Computed values

Crystal & System & Functional & Remark & Ionisation energy (vertical) [eV] & Adiabatic IP [eV] & Adiabatic electron affinity [eV] & E(neutral) − E(anion) at the anion's equilibrium geometry [eV] \\
\hline
gaseous InEt2(hmds) & name: (bis(trimethylsilyl)amido)diethylindium (INCA-1) & PBE0-D3(BJ)//ωB97X-D3(BJ) & not checked against measurements & 7.54 & 7.19 & 0.65 & 1.61 \\